hexagonal Zr₅Si₃(101̄0) on rhombohedral MoS₂(0001); r2SCAN+rVV10; minimum distance across the interface d_min: 2.53 Å; potential step due to the interface dipole: -1.20 eV
Si(001) contacted by ZrGe₂; r2SCAN with HSE06 band edges; electron Schottky barrier: 0.372 eV; hole Schottky barrier: 0.747 eV
monoclinic Ta₂O₅(110) on cubic NaCl(100); r2SCAN+rVV10; interface separation energy: 0.641 J/m²; minimum distance across the interface d_min: 2.35 Å; potential step due to the interface dipole: 0.961 eV
CdPo (space group F4̄3m); r2SCAN+rVV10; shear elastic modulus: 11 GPa; elastic modulus: 30 GPa
BN/arsenene vdW heterojunction; r2SCAN+rVV10 with HSE06 band edges; conduction band offset Ec(BN) − Ec(arsenene): 2.44 eV
tetragonal MoB(001) on cubic SrZrO₃(100); r2SCAN+rVV10; minimum distance across the interface d_min: 2.14 Å; potential step due to the interface dipole: 1.36 eV
BL KF(H₂O)₂; r2SCAN+rVV10; separation work: 0.778 J/m²; shear-mode force constant per unit area: 47.2 GPa/nm; spacing between the closest atomic planes of the two layers: 0.321 Å
orthorhombic BaTiO₃(010) on cubic TiNiSn(110); r2SCAN+rVV10; interface separation energy: 2.23 J/m²; minimum distance across the interface d_min: 1.83 Å; potential step due to the interface dipole: -1.38 eV
I41/a BaAu2O4(112) on F-43m InSb(110); r2SCAN+rVV10 with HSE06 band edges; valence band offset Ev(BaAu₂O₄) − Ev(InSb): -1.73 eV; conduction band offset Ec(BaAu₂O₄) − Ec(InSb): 1.19 eV
ZnIn₂SnO₆ (space group Ibca); G0W0@r2SCAN, before the exciton; calculated G0W0 band gap without excitonic effects: 2.98 eV
Cu3Au(111) on SrF2(111) (fluorite structure); r2SCAN+rVV10 (remark: this method failed a lab check: a work of adhesion's change between two substrates); work of interfacial separation per unit area: 0.450 J/m²; min(W_sep, 2γ_metal): 0.454 J/m²; wetting angle θ: 136 degrees
cubic KCl(100) on top of cubic RbH(100), coincidence cell 2; r2SCAN+rVV10 with HSE06 band edges; valence band offset Ev(KCl) − Ev(RbH): -2.46 eV; conduction band offset Ec(KCl) − Ec(RbH): 0.234 eV